Simulation summary

Q: What does DFT (r2SCAN) give for a (0001) slab of Fe3Al2Si (#164)?
A: The WF is 4.42 eV.

Task: estimate the DFT (r2SCAN) result for a (012) slab of NbPtGe (#62).
Answer: WF 4.52 eV

Task: estimate the DFT (r2SCAN) result for a (111) slab of La3Ac (#139).
Answer: WF 2.93 eV

Task: estimate the DFT (r2SCAN) result for a (332) slab of Nb4GaB (#124).
Answer: WF 4.24 eV

Q: What does r²SCAN+rVV10 give for the (11-20) surface of CsK3 (P63/mmc)?
A: The WF is 2.14 eV.

Task: estimate the DFT (r2SCAN) result for a (20-21) slab of YRu3Si2 (#191).
Answer: WF 4.42 eV

Task: estimate the DFT (r2SCAN) result for a (001) slab of Sc2NiSi3 (#59) (spin-paired calculation).
Answer: WF 2.55 eV

Task: estimate the DFT (r2SCAN) result for a (100) slab of Sc16Ge7BSe32 (#215).
Answer: WF 4.35 eV

Q: What does DFT (r2SCAN) give for the (010) surface of SrPdGa2 (Cmcm)?
A: The WF is 2.29 eV.

Task: estimate the DFT (r2SCAN) result for a (001) slab of K3Au5Pb (#74).
Answer: WF 3.10 eV

Task: estimate the r²SCAN+rVV10 result for a (211) slab of L21 Co2TaGa.
Answer: WF 4.10 eV

Task: estimate the DFT (r2SCAN) result for a (301) slab of thorium sesquisulfide (Th2S3) (#62).
Answer: WF 3.40 eV